Simulation summary

## MoW2(010) slab (Cmmm), d_slab = 14.3 Å
r2SCAN results
density of states within about 0.2 eV of the Fermi energy: 0.838 states/eV per atom

## VAlTe4 (P2/m), 2D sheet, 2-layer-thick film
LDA results
density of states within about 0.2 eV of the Fermi energy: 0.616 states/eV per atom
spin polarisation in the vicinity of the Fermi level: 25.20 %

## W3Ge2Si4 (Fmm2)
LDA results
density of states within about 0.2 eV of the Fermi energy: 0.132 states/eV per atom

## Pt3Hg (Pm-3m)
r2SCAN results
density of states within about 0.2 eV of the Fermi energy: 0.952 states/eV per atom
average vF: 4.011 10⁵ m/s